crystal & space group & method & remark & excess enthalpy over a mechanical mixture of I4/mcm CaTaNO2 and I4/mcm ZnTaNO2 [meV atom⁻¹] \\
\hline
CaZn3Ta4N4O8 & P-42m & r2SCAN50 & doubtful: it includes the strain energy of another functional's geometry & 4.407 \\
tetragonal CaZnTa2N2O4 & I-42m, no. 121 & MACE-MPA-0+D3(BJ) (machine-learned potential) & - & -3.375 \\
tetragonal Ca3ZnTa4N4O8 & P-42m, no. 111 & LDA & doubtful: it includes the strain energy of another functional's geometry & 1.341 \\